Computed values

Compound; Symmetry; Case; Method; Remark; Result
polar orthorhombic (space group No. 29) ZrO2 with Sr on 3.12% of cation sites, compensating V_O on 1.56% and uncompensated V_O on 1.56% of O sites; -; relaxed lattice parameters and positions (zero stress), one Zr31SrO62 SQS, no configurational averaging; PBEsol; not checked against measurements; "mean static k value at fixed strain 27.0; mean high-frequency relative permittivity 5.67; static dielectric constant for E ∥ a (long axis), clamped cell 23.0; εb at fixed strain (static) 28.5; static dielectric constant along the polar c axis at fixed strain 29.4"
cubic lanthanum sesquioxide; #206; point defect W(i); HSE06; "a lower state may be missing; a charge may not be stable; this method missed its lab check on levels"; FWHM at 300 K of the luminescence from electron capture by a centre of charge +5 0.65 eV
clean (111) surface of Cu; -; reaction SiCl4 → SiCl3* + Cl* (dissociative adsorption), 0.88 nm² surface cell; r²SCAN+rVV10; -; "Bader net atomic charge on the reacting Si atom, transition state 2.63 e; Bader net atomic charge on the reacting Cl atom, transition state -0.72 e"
elementary step Ta(CH3)3Cl2* → Ta(CH3)3Cl* + Cl* on the Si termination of TaSi2(10-12) at 6.5 nm⁻² I precoverage; -; surface cell area 1.53 nm²; optB88-vdW//rev-vdW-DF2; "the same calculation in rev-vdW-DF2 missed its lab check on clean surfaces' barriers; the saddle has no imaginary mode on a rigid slab; the surface itself rearranges; the layer rearranges into a higher form than its reference, and a lower one may exist; the search may have missed a lower arrangement of the layer; the saddle is mainly another motion than the bond's breaking"; transition-state energy relative to the gas-phase reactant 1.20 eV
zinc blende SiGe; #216; point defect Ni(Si), an ordered alloy, charge -1, spin 1/2, about Cs symmetry, nucleus: Si with 4 Ge at 2.40 to 2.43 Å, 3.96 Å from the atom with the most spin, mean of 2 alike; DD-PBE0 on HSE06 geometries; "not the lowest state that a search found; not HSE06's ground state; the isotropic part lacks core polarization"; "Si-29 contact hyperfine constant 3.89 MHz; b(²⁹Si) (A∥ = a + 2b) 0.53 MHz"
hydroxylated α-Al2O3(0001) with 15.3 bridging OH per nm²; -; reaction O-H* + Ti(OMe)4 → O-Ti(OMe)3* + MeOH (first ligand exchange), 1.37 nm² supercell; HSE06-D3(BJ)//r²SCAN+rVV10; -; "theoretical thin-slab band gap including surface states before the reaction 5.65 eV; highest occupied orbital energy E_HOMO of the unreacted slab (vacuum level at zero) -6.32 eV; E_LUMO − E_vac of the slab before reaction -0.67 eV; theoretical electronic gap of the thin slab model with its surface states in the TS structure 5.16 eV; theoretical thin-slab band gap with surface states for the product surface after any gaseous product has desorbed 5.56 eV; vacuum-aligned highest occupied eigenvalue of the slab in the final state without any gas-phase product -6.72 eV"
reaction SiH3Cl* → SiH3* + Cl* on Si-terminated C54-TiSi2(111) precovered with 3.9 (Cp) per nm²; -; surface cell area 1.82 nm²; rev-vdW-DF2; "this method missed its lab check on clean surfaces' barriers; the layer has a lower arrangement that the search missed; the surface itself rearranges; DFT didn't follow the whole path"; "activation energy (Ea) relative to the adsorbed reactant state 1.11 eV; transition-state energy relative to the gas-phase reactant 0.72 eV"
gaseous PS; -; name: phosphorus monosulfide; binary-encounter-Bethe (BEB) theory on G0W0 levels//ωB97X-D3(BJ); not checked against measurements; "total ionisation cross section σ_ion for 10 eV electrons 0.297 Å²; total ionisation cross section σ_ion for 12 eV electrons 0.686 Å²; total ionisation cross section σ_ion for 15 eV electrons 2.07 Å²; total ionisation cross section σ_ion for 20 eV electrons 4.00 Å²; total ionisation cross section σ_ion for 30 eV electrons 6.31 Å²; total ionisation cross section σ_ion for 50 eV electrons 7.65 Å²"
Br-substituted H:Si(100)-(2×1) (6.8 Br/nm² replacing H, originally one H per dimer atom); -; recoil ejection of SiBr from the surface, 16.44 eV center-of-mass recoil of SiBr along the outward normal, with its Si atom 2.10 Å below the highest atom and 3 Si-Si bonds to the substrate, cell area 1.18 nm², T = 0 K, one trajectory; r²SCAN molecular dynamics; -; "upward displacement of the SiBr after 9.62 fs 0.52 Å; upward displacement of the SiBr after 19.75 fs 1.03 Å; upward displacement of the SiBr after 30.22 fs 1.52 Å; upward displacement of the SiBr after 43.05 fs 2.07 Å; upward displacement of the SiBr after 54.62 fs 2.54 Å; upward displacement of the SiBr after 66.84 fs 3.02 Å"
bare Mo(110) slab; -; one impact of a neutral 50 eV Ar atom, 55° off-normal incidence, aimed along a line 1.28 Å from one top-layer Mo atom and 1.59 Å from another, substrate temperature 0 K; r²SCAN molecular dynamics; one trajectory, not a mean; "final kinetic energy of the remaining atoms after 170 fs 4.35 eV; increase in potential energy at the end of the 170 fs run 2.90 eV; heat carried away to the surrounding material via damping during the entire 170 fs simulation 0.67 eV"
α-quartz SiO2; P3221; Al on Si's site next to interstitial F, net spin 1 μB at charge +1 and 0 μB at charge 0; r²SCAN; "the same atoms are lower as another defect; one charge would lose its carrier to a band; depends on the cell's size; such energies were too low in their lab check"; "vertical emission energy for recombination of a conduction band electron with the defect in charge state +1 6.32 eV; vertical valence-band-to-defect transition energy, initial charge +1 0.29 eV"
cleavage of the Si–N bond by H3PO4 in water for the Si(NH2)3-N(CH3)SiH3 cluster model of SiCN; -; explicit solvation by 3 further H2O, 1 mol dm⁻³ etchant, by an associative mechanism; B3LYP-D4/C-PCM; "this method missed its lab check; probably overstates the barrier, as another protonated group would leave first; ωB97M-V's Si-N barriers are far below those from measured etch rates"; Gibbs free energy increase at 25 °C between the two points that define the ωB97M-V barrier 34.5 kJ mol⁻¹
a Si dangling bond (backed by three C) near the interface of nitrided SiO2 on the polar faces of 4H-SiC; -; 0.7 Å into the 4H-SiC from interface 1, the Si face, (0001), of 4H-SiC against nitrided SiO2, total charge 0, reaction: Si-H + HCl → Si-Cl + H2; HSE06 + transition-state theory with a kT/h prefactor; "one path at one site in one model; the products have a lower arrangement; not checked against measurements"; "log10(k_reverse [s⁻¹]) at 125 °C, incl. ZPE -2.0; log10(k_reverse [s⁻¹]) at 400 °C, incl. ZPE 4.3"
HfO2/SiO2 on (001) Si0.5Ge0.5 coherently strained to silicon; -; "Si dangling bond (backed by one Ge, one O and one Si) (charge -1; at the Si0.5Ge0.5/SiO2 interface at the channel's lower face; nearest its centre are Si at 0.0 Å, O at 1.7 Å and Si at 2.4 Å) in a stack"; PBEsol on HSE06 geometries; "atoms' shifts narrowly missed their lab check; one small model of the interface; the alloy is an ordered stand-in"; "initial-state ΔBE(Si 2p) due to the defect (avg. of 2 atoms, 4.0 Å from defect center) -0.29 eV; change in initial-state Ge 2p binding energy caused by the defect at one atom 4.0 Å from its centre -0.30 eV; change in initial-state O 1s binding energy caused by the defect at one atom 4.0 Å from its centre -0.16 eV; change in initial-state O 1s binding energy caused by the defect at one atom 4.1 Å from its centre -0.15 eV; change in initial-state Si 2p binding energy caused by the defect at one atom 4.1 Å from its centre -0.27 eV; change in initial-state Ge 2p binding energy caused by the defect at one atom 4.2 Å from its centre -0.30 eV"
Al/F co-doped o-Hf0.5Zr0.5O2 (nonpolar Pbcn, Al on 6.25% of cation sites, F on 3.12% of anion sites); -; relaxed lattice parameters and positions (zero stress), one Hf15Zr15Al2O62F2 SQS, no configurational averaging; r²SCAN+rVV10; -; average volume per cation 35.90 Å³
hexagonal wurtzite GaN(0001) slab between the N-terminated (111) surfaces of two VN electrodes shorted together; -; 8 cation monolayers, single-domain state, abrupt contacts to rs-VN strained onto the film; r²SCAN+rVV10; not checked against measurements; average out-of-plane polar displacement of cations relative to anions in the bulk 0.64 Å
zinc blende ZnSe; #216; point defect Sn(Zn), net magnetization 0 μB (q = +2), 1 μB (q = +1); r²SCAN; such values missed their lab check; "FWHM at 0 K of the luminescence from electron capture by a centre of charge +2 0.25 eV; PL band width W(0 K) for hole capture by the +1 state 0.22 eV"
bare GaAs (110) substrate; -; "surface Ga atom (bonded to 3 As, and to C of the adsorbate; 0.3 Å below the adsorbate-free surface's top heavy atom) beside intact adsorbed hexafluorobutadiene, θ = 0.74 nm⁻²"; r²SCAN ΔSCF on r²SCAN+rVV10 geometries; its lab check passed, but had no case like this; "Ga 2p3/2 binding energy shift relative to the substrate peak -0.13 eV; Ga 2p3/2 initial-state shift vs. the substrate line -0.36 eV; final-state contribution to the Ga 2p3/2 core-level shift relative to the substrate peak 0.23 eV"
amorphous InGaZnO4 surface carrying 6.9 × 10¹⁴ OH/cm²; -; "band of the antisymmetric Zn-O stretch of O bonded to Al and two Zn (mixed with the skeletal bend at Al bonded to two Cl and two O; one mode per cell) at the reacting site before the step O-H* + O-AlCl2* → (O)2AlCl* + HCl (earlier: AlCl3 monomer binds at O-H and loses Cl as HCl), cell area 1.2 nm²"; PBEsol; "not checked against measurements; one small patch, and a learned potential made the glass; other bonds also changed, which the equation doesn't show; rough, from few k-points"; integrated IR absorption intensity per cell, summed over both in-plane polarisations 69 km/mol
CH3CHCHC(CH3)O(ads) on Ni2Al3(10-11) with Al termination; -; -; rev-vdW-DF2; this method missed its lab check on binding energies; "harmonic-oscillator adsorption free energy at 10 Pa, 200 °C -1.72 eV; harmonic-oscillator adsorption free energy at 10 Pa, 300 °C -1.41 eV; harmonic-oscillator adsorption free energy at 10 Pa, 400 °C -1.12 eV"
wurtzite gallium mononitride; #186; As(N)-N(i), total spin moment of 0 μB in the +1 charge state and 1 μB in the 0 charge state, with a metastable structure in the +1 charge state; HSE06; the pair isn't bound at some charges; "offset ΔQ of the potential energy curve minima for charge states +1 and 0 1.20 amu^½ Å; maximum atomic displacement between charge states +1 and 0 0.06 Å"
4H-carborundum; -; Al(Si)-Sc(Si), minimum-energy configuration at every charge state; r²SCAN; not checked against measurements; "ΔV_rel (q = -1, EF = EV) 12.7 Å³; relaxation volume (charge state -1, electron reservoir at the CBM) 12.4 Å³; change in formation energy per unit tensile biaxial strain in the (001) plane for charge state -1 with the Fermi level at the valence band maximum -363 meV/%; lowest slope of formation energy vs. tensile strain among defect orientations, uniaxial stress along [100], charge -1, Fermi level at the valence band maximum -151 meV/%; upper limit over orientations of the formation energy vs. tensile strain slope, uniaxial stress along [100], charge -1, Fermi energy at the valence band edge -142 meV/%"
the aqueous reaction C6H5F3Si (SMILES F[Si](F)(F)c1ccccc1) + H2O → SiF3(OH) + C6H6 (SMILES c1ccccc1); -; undissociated molecules at 1 mol/L in pure water, no explicit solvent; PBE0-D3(BJ)/SMD//B3LYP-D4; checked against only a few measurements; reaction free energy at 25 °C -93.8 kJ mol⁻¹
rutile (titanium(IV) oxide); -; point defect Os(Ti), charge +1, spin 3/2, about D2h symmetry, nucleus: Ti with 6 O at 1.91 to 2.01 Å, 3.6 Å from the atom with the most spin, mean of 4 alike; DD-PBE0 on HSE06 geometries; hardly checked against measurements for such a metal; "⁴⁷Ti isotropic hyperfine coupling constant -0.24 MHz; A_dip(⁴⁷Ti) (A∥ = A_iso + 2A_dip) -0.20 MHz"
near-interface V_Ga at the Al2O3/In0.5Ga0.5As(001) interface, As-terminated; -; site 8.3 Å inside In0.5Ga0.5As from interface 1, where the upper (001) face of In0.5Ga0.5As, terminated by As, meets Al2O3, with 4 As nearest neighbours; HSE06; "one site in one model; this method missed its lab check"; isotropic hyperfine coupling constant A_iso of the 75As nucleus with the most spin density, charge state -2 268.5 MHz
Ga-Zn-O in the amorphous phase (Ga:Zn at. ratio 1:5); -; "O atom (neighbours Zn at 1.80 Å (which has 3 O), Ga at 1.91 Å (4 O), Zn at 2.08 Å (4 O); 2.21 Å from the defect) at an O vacancy (charge +2; the missing O was bonded to 1 Ga and 3 Zn; nearest metals Ga at 2.0 Å, Zn at 2.1 Å, Zn at 2.6 Å, Zn at 2.7 Å and Ga at 3.2 Å), broadening width 1 eV, energies corrected to reproduce the experimental peak in ZnO"; r²SCAN with a full core hole; "such values missed their lab check; a learned potential made the glass"; "photon energy at which the O K-edge absorption cross section first reaches 0.25 Mb 531.45 eV; centroid energy of the O K-edge absorption spectrum between 528 and 548 eV 538.85 eV; oxygen K-edge absorption peak energy (1st of 4 peaks) 533.0 eV; energy of the 2nd of 4 peaks in the O K-edge XANES 535.4 eV; E_peak (O K-edge absorption, peak 3 of 4) 543.4 eV; energy of the 4th of 4 peaks in the oxygen K-edge X-ray absorption spectrum 547.0 eV"
tetragonal SrTiO3; I4/mcm; W on Ti's site, charge +1, spin 1/2, about C1 symmetry, nucleus: W with 6 O at 1.88 to 1.97 Å, part of the defect and with the most spin; PBEsol on HSE06 geometries; "transition-metal guests' couplings missed their lab check; some of the distortion may be the host's own; the orbital term is left out, and may be large; the isotropic part lacks core polarization"; axial hyperfine parameter b for ¹⁸³W (with A∥ = a + 2b) -10.1 MHz
Al1 Os1; #221; He trapped at a vacancy of Os; r²SCAN+rVV10 on rescaled r²SCAN geometries; not checked against measurements; "log10 of the vacancy-to-host-atom ratio at which half of the helium is trapped at 100 °C -46.7; log10 of the vacancy-to-host-atom ratio at which half of the helium is trapped at 400 °C -25.8; log10 of the vacancy-to-host-atom ratio at which half of the helium is trapped at 800 °C -16.2"
AlH2(dmap) adsorbed on Al/Cu-terminated η2-CuAl(001) (axes b < c < a); -; dmap: 1-dimethylamino-2-propoxide; rev-vdW-DF2; this method missed its lab check on binding energies; "harmonic-oscillator adsorption free energy at 10 Pa, 200 °C -1.16 eV; harmonic-oscillator adsorption free energy at 10 Pa, 300 °C -0.86 eV; harmonic-oscillator adsorption free energy at 10 Pa, 400 °C -0.56 eV"
bixbyite-structure In2O3(111) fluorinated to 3.4 F per nm²; -; reaction In(NH2)2* + F* → In vacancy + InF(NH2)2(g) at a top In atom (originally bonded to 3 O and 3 F), 1.78 nm² surface cell; r²SCAN+rVV10; not checked against measurements; etch product desorption energy 6.07 eV
hydroxylated monoclinic ZrO2(001) surface (7.5 bridging OH/nm²); -; "surface Zr atom (bonded to 6 O, and to O of the adsorbate; 1.1 Å below the adsorbate-free surface's top heavy atom) beside the adsorbed product of the step O-HfCl3* + H2O → O-HfCl2(OH)* + HCl (earlier: HfCl4 binds at O-H and loses Cl as HCl), θ = 0.93 nm⁻²"; r²SCAN ΔSCF on r²SCAN+rVV10 geometries; "its lab check passed, but had no case like this; the product may have lower forms; less sure for a transition metal in a compound"; "Zr 3d5/2 binding energy shift relative to the substrate peak 0.24 eV; Zr 3d5/2 initial-state shift vs. the substrate line 0.07 eV; final-state contribution to the Zr 3d5/2 core-level shift relative to the substrate peak 0.17 eV"
K_i in amorphous Ta3N5; -; charge state q = +1, electron chemical potential at midgap, average over the cells' most stable sites; PBEsol on r²SCAN geometries; "not checked against measurements; a learned potential made the glass; the glass settled further in some cells"; "solution energy relative to bulk K -2.28 eV; solution energy relative to a free K atom -3.20 eV"